grain boundary diffusion of N in bcc Ta along the Σ5(310)[001] symmetric tilt boundary by GGA-PBEsol (remark: the same calculation in r2SCAN missed its lab check) => migration barrier of the interstitial N (along [001]) 1.31 eV, migration barrier of the interstitial N (along [1-30]) 1.31 eV